DFT results

Task: estimate the transition-state theory on ωB97M-V//r²SCAN+rVV10 result for tetraisopropoxohafnium adsorbed on SiOCH, modeled as methylated amorphous SiO2 with 2.8 Si-CH3 and 1.4 OH per nm² (surface cell area 1.45 nm², p = 10 Pa) (remark: not checked against measurements; one patch of a glass that a learned potential made; the slab may have a lower form).
Answer: log10 of the equilibrium fractional coverage by the intact molecule at 250 °C, ignoring reactions -4.1

Task: estimate the r²SCAN result for the 14 non-hydroxyl O atoms (those within 4 Å of the defect) at interstitial H (charge +1; as a hydroxyl; nearest metals Zn at 2.4 Å, Zn at 2.4 Å, Ga at 2.7 Å, In at 2.9 Å and Zn at 3.4 Å) in amorphous InGaZnO4 with a low mass density of 4.75 g cm⁻³ (remark: not checked against measurements; a learned potential made the glass; without the cell's charged background, about 0.2 eV higher per unit of positive charge).
Answer: mean initial-state ΔE_B(O 1s) relative to the same atoms with no defect 0.15 eV